Relaxed structures from a DFT study of V on Si's site near the interface of SiO2 on the polar faces of 4H-SiC

They can include metastable forms and reference structures, such as a clean host or a free molecule. Learned potentials proposed many of the starting structures, and made any amorphous part.

A periodic cell (C182H16O126Si239V, net moment 1 μB), relaxed in HSE06:
564
Lattice="10.6704 11.089 0 -11.524 11.089 0 -0.8096 0.6209 25.9901" pbc="T T T"
C 4.045 4.612 0.512
C 3.636 15.72 0.513
C 3.158 7.625 0.634
C 2.741 18.711 0.638
C 0.968 5.299 0.735
C 6.063 6.818 0.702
C -4.943 6.862 0.716
C -2.825 9.027 0.714
C 8.302 9.131 0.714
C -3.559 12.126 0.742
C -6.591 12.715 0.659
C 4.509 12.722 0.663
C 0.558 16.379 0.724
C -2.292 17.089 0.749
C 1.886 2.379 0.777
C -1.083 3.056 0.805
C -1.913 6.068 0.82
C 0.179 8.286 0.819
C -5.792 9.814 0.793
C 5.308 9.817 0.797
C -8.779 10.56 0.774
C 2.319 10.559 0.775
C -0.67 11.19 0.78
C 10.437 11.218 0.784
C 7.534 12.155 0.754
C 1.463 13.465 0.774
C -1.503 14.117 0.795
C -4.498 14.965 0.788
C 6.605 14.985 0.794
C -0.244 19.383 0.816
Si 2.75 5.848 1.179
Si -7.901 13.977 1.246
Si 3.201 13.985 1.246
Si 2.331 16.938 1.182
Si -6.222 8.085 1.343
Si -4.064 10.321 1.283
Si 7.028 10.352 1.299
Si -5.809 16.189 1.312
Si 5.308 16.22 1.306
V -3.666 18.404 1.28
Si 0.607 3.579 1.4
Si -2.361 4.322 1.405
Si -3.245 7.319 1.361
Si 4.861 8.088 1.351
Si 1.889 8.818 1.355
Si -1.118 9.493 1.391
Si -7.063 11.039 1.374
Si 4.034 11.043 1.376
Si 1.033 11.747 1.395
Si -10.059 11.755 1.398
Si -4.929 13.252 1.362
Si 6.167 13.275 1.369
Si 0.182 14.662 1.395
Si -2.784 15.383 1.385
Si -0.645 17.67 1.434
Si 1.47 19.907 1.355
Si -1.525 20.61 1.401
Si -0.227 6.582 1.45
Si -1.889 12.44 1.508
Si 9.208 12.46 1.515
C 2.75 5.842 3.131
C 2.324 16.931 3.131
C -3.223 7.318 3.242
C -6.221 8.072 3.225
C 4.871 8.075 3.229
C 1.902 8.805 3.241
C -4.064 10.31 3.2
C 7.03 10.323 3.21
C -4.931 13.237 3.245
C -7.903 13.984 3.172
C 3.193 13.987 3.171
C -5.8 16.194 3.207
C 5.299 16.202 3.204
C 1.478 19.894 3.241
C 0.619 3.609 3.275
C -2.362 4.358 3.275
C -0.222 6.57 3.301
C -1.1 9.519 3.27
C -7.062 11.034 3.251
C 4.033 11.037 3.253
C -10.053 11.758 3.275
C 1.04 11.756 3.271
C -1.923 12.474 3.341
C 9.176 12.479 3.347
C 6.165 13.245 3.251
C 0.191 14.697 3.27
C -2.788 15.446 3.257
C -0.649 17.659 3.286
C -3.652 18.427 3.272
C -1.519 20.617 3.276
Si 2.342 4.125 3.828
Si 4.447 6.341 3.83
Si -4.507 8.571 3.842
Si 6.586 8.579 3.843
Si 1.913 15.215 3.826
Si -4.086 16.687 3.848
Si 4.02 17.431 3.83
Si 0.212 1.896 3.932
Si -0.653 4.843 3.901
Si -3.661 5.595 3.862
Si 1.497 7.071 3.858
Si -1.517 7.802 3.896
Si -7.491 9.306 3.872
Si 3.602 9.309 3.875
Si 0.616 10.025 3.888
Si -2.373 10.748 3.907
Si 8.725 10.753 3.911
Si -5.353 11.515 3.869
Si 5.74 11.524 3.875
Si -8.338 12.267 3.866
Si 2.756 12.268 3.864
Si -0.218 12.983 3.927
Si -3.227 13.722 3.892
Si 7.87 13.724 3.9
Si -6.216 14.472 3.853
Si 4.88 14.479 3.852
Si -1.081 15.933 3.89
Si 1.069 18.16 3.853
Si -1.941 18.895 3.892
Si 0.195 21.117 3.892
C 2.344 4.126 5.738
C 4.452 6.345 5.732
C -4.509 8.566 5.739
C 6.583 8.573 5.745
C -6.212 14.468 5.749
C 4.884 14.472 5.75
C 1.915 15.215 5.736
C -4.084 16.685 5.744
C 4.025 17.433 5.731
C 1.066 18.162 5.747
C 0.201 1.898 5.803
C -0.655 4.849 5.777
C -3.657 5.596 5.751
C 1.493 7.073 5.751
C -1.514 7.807 5.776
C -7.49 9.304 5.764
C 3.604 9.306 5.766
C 0.619 10.03 5.779
C -2.375 10.754 5.784
C 8.722 10.756 5.788
C -5.355 11.505 5.758
C 5.739 11.51 5.763
C -8.34 12.262 5.766
C 2.755 12.263 5.764
C -0.228 12.987 5.798
C -3.228 13.722 5.771
C 7.868 13.722 5.778
C -1.083 15.94 5.769
C -1.935 18.899 5.776
C 0.196 21.12 5.783
Si 0.641 3.629 6.385
Si -2.37 4.362 6.377
Si 2.763 5.844 6.385
Si -0.216 6.578 6.374
Si -3.234 7.328 6.365
Si -6.213 8.067 6.373
Si 4.882 8.069 6.375
Si 1.906 8.798 6.393
Si -1.088 9.531 6.402
Si -4.083 10.277 6.399
Si 7.012 10.28 6.402
Si -7.06 11.026 6.394
Si 4.034 11.028 6.395
Si -10.041 11.758 6.409
Si 1.053 11.758 6.406
Si -1.947 12.485 6.386
Si 9.151 12.485 6.391
Si -4.939 13.226 6.379
Si 6.157 13.229 6.383
Si -7.911 13.982 6.391
Si 3.184 13.983 6.39
Si 0.212 14.719 6.38
Si -2.798 15.452 6.371
Si -5.795 16.201 6.36
Si 5.301 16.201 6.364
Si 2.335 16.933 6.383
Si -0.643 17.668 6.371
Si -3.661 18.42 6.357
Si 1.481 19.887 6.392
Si -1.513 20.622 6.404
C -0.212 6.583 8.248
C -3.236 7.334 8.239
C -2.793 15.448 8.248
C -5.798 16.203 8.242
C 5.299 16.203 8.245
C -0.638 17.672 8.246
C -3.663 18.424 8.234
C 0.646 3.63 8.26
C -2.366 4.359 8.253
C 2.759 5.843 8.281
C -6.211 8.066 8.266
C 4.885 8.066 8.268
C -9.19 8.798 8.281
C 1.906 8.798 8.281
C -1.087 9.536 8.284
C -4.084 10.281 8.288
C 7.013 10.283 8.291
C -7.062 11.022 8.288
C 4.034 11.023 8.289
C -10.044 11.761 8.296
C 1.052 11.761 8.293
C -1.948 12.481 8.257
C 9.15 12.482 8.26
C -4.943 13.216 8.26
C 6.153 13.218 8.263
C -7.91 13.976 8.287
C 3.186 13.976 8.286
C 0.218 14.719 8.257
C 2.332 16.932 8.28
C -1.512 20.626 8.285
Si -1.934 6.117 8.825
Si -1.484 14.196 8.847
Si -4.533 14.948 8.833
Si 6.564 14.949 8.837
Si -2.362 17.206 8.822
Si -1.056 3.107 8.85
Si 1.053 5.348 8.912
Si -4.933 6.833 8.889
Si -7.908 7.567 8.916
Si 3.188 7.567 8.917
Si 0.198 8.302 8.902
Si -2.801 9.047 8.904
Si -5.789 9.785 8.923
Si 5.308 9.786 8.923
Si -8.765 10.524 8.917
Si 2.331 10.524 8.916
Si -11.761 11.268 8.91
Si -0.665 11.268 8.908
Si -3.65 12.008 8.916
Si 7.447 12.009 8.918
Si -6.641 12.742 8.941
Si 4.455 12.742 8.941
Si -9.613 13.492 8.927
Si 1.483 13.492 8.924
Si -7.49 15.699 8.918
Si 3.606 15.699 8.917
Si 0.626 16.436 8.91
Si -5.36 17.922 8.887
Si -0.229 19.391 8.901
Si -3.228 20.136 8.902
C -1.044 3.094 10.709
C -1.935 6.122 10.671
C -1.471 14.183 10.706
C -4.541 14.937 10.682
C 6.556 14.938 10.685
C -2.362 17.211 10.668
C 1.052 5.343 10.819
C -4.932 6.831 10.783
C -7.904 7.568 10.82
C 3.193 7.568 10.82
C 0.194 8.296 10.79
C -2.802 9.046 10.796
C -5.788 9.785 10.825
C 5.309 9.785 10.825
C -8.769 10.525 10.803
C 2.327 10.525 10.803
C -11.765 11.275 10.799
C -0.669 11.275 10.797
C -3.646 12.013 10.824
C 7.451 12.013 10.826
C -9.616 13.5 10.83
C 1.481 13.5 10.828
C -7.486 15.699 10.822
C 3.611 15.699 10.822
C 0.625 16.432 10.817
C -5.358 17.92 10.782
C -0.233 19.384 10.789
C -3.229 20.135 10.795
C -6.644 12.74 10.867
C 4.453 12.74 10.868
Si -2.365 4.355 11.09
Si -2.792 15.444 11.087
Si -5.326 5.094 11.386
Si -0.258 6.562 11.395
Si -3.216 7.3 11.386
Si -9.201 8.8 11.417
Si 1.896 8.8 11.417
Si -1.084 9.543 11.393
Si -4.078 10.281 11.438
Si 7.02 10.281 11.437
Si -10.052 11.765 11.407
Si 1.044 11.766 11.405
Si -4.919 13.255 11.448
Si 6.178 13.255 11.45
Si -5.752 16.183 11.385
Si -0.685 17.65 11.393
Si -3.642 18.389 11.384
Si -1.511 20.632 11.393
Si -1.51 1.427 11.454
Si 0.603 3.622 11.456
Si 2.764 5.844 11.452
Si -6.197 8.061 11.462
Si 4.901 8.061 11.462
Si -7.076 10.999 11.479
Si 4.021 10.999 11.479
Si -1.938 12.516 11.451
Si -7.923 13.992 11.499
Si 3.173 13.991 11.498
Si 0.176 14.711 11.454
Si 2.337 16.933 11.451
C -2.359 4.338 12.812
C -2.785 15.427 12.81
C -5.28 5.081 13.264
C -0.286 6.531 13.294
C -3.197 7.268 13.279
C -9.22 8.796 13.29
C 1.877 8.796 13.289
C -1.082 9.558 13.26
C -4.078 10.28 13.325
C 7.02 10.28 13.324
C -10.049 11.767 13.262
C 1.048 11.767 13.261
C -5.706 16.17 13.264
C -0.713 17.62 13.292
C -3.623 18.357 13.278
C -1.508 20.647 13.261
C -1.515 1.453 13.428
C 0.563 3.626 13.407
C 2.784 5.859 13.355
C -6.179 8.055 13.402
C 4.919 8.055 13.402
C -7.078 10.98 13.401
C 4.019 10.98 13.401
C -1.942 12.541 13.426
C -4.904 13.267 13.379
C 6.193 13.267 13.38
C 0.136 14.715 13.405
C 2.357 16.948 13.354
C -7.942 14.011 13.46
C 3.154 14.011 13.459
Si -0.905 4.793 13.841
Si -3.46 5.436 13.787
Si -1.502 7.814 13.841
Si -1.332 15.881 13.839
Si -3.886 16.525 13.786
Si -1.929 18.903 13.84
Si -2.743 2.881 13.87
Si -6.543 6.298 13.916
Si 4.555 6.298 13.917
Si 1.42 7.071 13.891
Si -10.48 10.046 13.88
Si 0.616 10.046 13.878
Si -2.369 10.775 13.925
Si 8.728 10.775 13.925
Si -3.169 13.971 13.868
Si 0.993 18.16 13.889
Si 0.224 1.873 13.99
Si 2.245 4.197 14.039
Si -4.434 8.526 13.956
Si 6.664 8.526 13.955
Si -7.543 9.215 14.03
Si 3.554 9.215 14.03
Si -5.356 11.519 13.963
Si 5.742 11.518 13.961
Si -8.364 12.237 13.959
Si 2.732 12.236 13.958
Si -0.204 12.962 13.987
Si -6.176 14.504 13.956
Si 4.92 14.504 13.956
Si 1.817 15.286 14.037
C -2.379 4.407 15.128
C -2.805 15.496 15.126
H 1.26 7.143 15.338
H 0.832 18.231 15.336
O -6.306 6.163 15.544
O 4.792 6.161 15.545
O -1.559 7.943 15.47
O -10.428 10.213 15.524
O 0.667 10.213 15.521
O -1.985 19.031 15.47
O 0.426 1.656 15.65
O -4.106 8.561 15.585
O 6.992 8.56 15.585
O -7.775 8.939 15.647
O 3.323 8.937 15.646
O -2.363 10.511 15.555
O 8.734 10.511 15.555
O -5.463 11.535 15.579
O 5.639 11.529 15.577
O -8.574 12.116 15.588
O 2.521 12.117 15.587
O -0.004 12.746 15.647
O -6.013 14.719 15.586
O 5.083 14.72 15.586
O 1.988 4.485 15.655
O 1.561 15.575 15.652
Si -2.611 9.001 16.12
Si -3.037 20.09 16.119
H -2.397 4.448 16.213
Si -9.997 11.631 16.214
Si 1.097 11.632 16.21
H -2.822 15.536 16.211
Si -6.343 16.003 16.514
Si 4.754 16.004 16.512
H -0.701 1.769 17.082
Si 2.395 5.134 17.09
O 2.438 6.749 17.084
Si -8.028 8.247 17.107
Si 3.069 8.245 17.106
Si -5.312 11.839 17.143
Si 5.791 11.838 17.139
H -1.133 12.853 17.084
Si 1.968 16.227 17.086
O 2.009 17.841 17.082
O -4.08 12.863 17.326
O 7.023 12.86 17.321
O -7.649 15.659 17.398
O 3.447 15.663 17.396
O -4.834 5.278 17.648
O -5.26 16.366 17.65
O -2.35 8.942 17.687
O -6.644 12.553 17.741
O 4.458 12.558 17.727
O -2.778 20.034 17.686
O -6.574 8.189 17.793
O 4.525 8.189 17.792
O -9.876 11.492 17.814
O 1.213 11.491 17.81
O -1.08 1.552 17.943
O -5.041 10.407 17.86
O 6.056 10.408 17.862
O -1.513 12.636 17.944
O -9.025 9.096 18.059
O 2.071 9.095 18.054
O 1.504 4.59 18.324
O 1.076 15.681 18.32
Si -2.922 13.246 18.383
Si 8.178 13.245 18.381
O -2.392 3.778 18.509
O -2.816 14.868 18.504
Si -5.529 9.07 18.636
Si 5.567 9.071 18.637
O -2.158 6.479 18.711
O -2.586 17.568 18.701
Si -2.717 7.986 18.931
Si -9.623 10.32 18.933
Si 1.466 10.317 18.926
Si -3.142 19.076 18.929
O -4.327 8.071 19.035
O -4.752 19.165 19.041
Si -6.98 13.307 19.138
Si 4.118 13.308 19.125
Si -5.231 5.039 19.242
Si -5.654 16.126 19.244
O -8.54 13.696 19.274
O 2.555 13.689 19.253
O -6.051 14.575 19.412
O 5.041 14.577 19.407
Si -2.414 5.071 19.484
Si -2.837 16.162 19.478
Si 1.879 3.712 19.648
O 0.059 10.015 19.648
Si 1.458 14.797 19.637
H -6.279 5.939 19.713
H -6.702 17.026 19.717
O -0.361 21.112 19.655
O 7.75 12.543 19.775
O -3.35 12.553 19.781
O -6.238 9.557 19.988
O 4.851 9.555 19.987
O -3.89 5.227 20.128
O 2.499 10.661 20.146
O -4.31 16.317 20.127
O 0.522 3.009 20.182
O -8.588 10.658 20.154
O 0.102 14.099 20.178
O -2.061 8.597 20.259
O -6.57 12.254 20.281
O 4.526 12.251 20.265
O -2.477 19.678 20.256
O -1.325 4.846 20.648
O -1.741 15.942 20.637
Si -7.041 10.767 20.667
Si 4.045 10.769 20.655
Si -1.012 9.687 20.811
Si -1.434 20.772 20.812
O 2.429 4.654 20.875
O 2.024 15.732 20.863
Si -0.52 3.593 21.288
O -1.85 10.978 21.31
O 9.241 10.966 21.312
Si 8.245 12.246 21.276
Si -2.847 12.256 21.28
Si -0.938 14.691 21.281
O -1.555 2.45 21.733
O -1.974 13.551 21.73
O 0.676 17.791 21.743
O 1.053 6.692 21.767
O -0.242 9.008 22.063
O -0.661 20.089 22.062
Si 1.649 5.239 22.177
O -6.574 10.683 22.217
O 4.498 10.694 22.207
O -4.17 12.031 22.208
O 6.915 12.025 22.196
Si 1.251 16.33 22.161
O 0.407 4.211 22.484
O -0.003 15.315 22.47
Si -0.2 18.713 22.744
Si 0.195 7.633 22.763
Si 5.613 11.529 23.049
Si -5.467 11.526 23.065
O -1.123 6.791 23.226
O -1.499 17.834 23.187
O 2.524 5.481 23.516
O 2.121 16.571 23.503
O -6.297 12.648 23.85
O 4.8 12.65 23.851
O 1.146 7.928 24.045
O 0.734 19.002 24.04
O -2.267 4.465 24.131
O -2.649 15.512 24.106
O -7.399 14.781 24.239
O 3.709 14.786 24.248
O -1.341 2.038 24.341
O -6.02 5.995 24.327
O -7.159 8.188 24.288
O -4.42 8.241 24.305
O 3.929 8.197 24.26
O -4.921 10.646 24.292
O 6.151 10.622 24.26
O -1.764 13.091 24.33
O -6.464 17.082 24.314
O -8.72 10.116 24.353
O 2.389 10.124 24.354
O -2.376 10.354 24.361
O 0.007 11.234 24.355
O -11.098 11.253 24.355
O -8.896 12.67 24.384
O 2.202 12.677 24.39
O -4.835 19.321 24.408
O -2.814 21.479 24.352
Si -1.505 5.878 24.496
Si -1.869 16.917 24.454
Si -7.853 16.25 24.617
Si 3.259 16.259 24.617
Si -5.78 7.514 24.84
Si 5.284 7.508 24.843
Si -8.655 8.562 24.779
Si 2.437 8.569 24.774
Si -7.441 13.286 24.765
Si 3.659 13.29 24.769
Si -3.78 9.666 24.85
Si 7.312 9.705 24.862
Si -9.599 11.323 24.923
Si 1.504 11.325 24.925
Si -1.459 11.607 24.909
Si 9.635 11.638 24.912
Si -2.3 3.126 25.074
Si -2.714 14.185 25.063
O -0.098 5.667 25.315
O -0.479 16.722 25.303
O -2.899 17.811 25.33
O -2.54 6.766 25.379
O -4.072 13.22 25.356
O 7.022 13.233 25.365
H 0.994 3.007 25.673
H -0.65 8.86 25.715
H -6.631 10.447 25.69
H 4.471 10.45 25.694
H 0.572 14.094 25.671
H -5.285 15.575 25.683
H 5.825 15.59 25.69
H -1.075 19.967 25.711
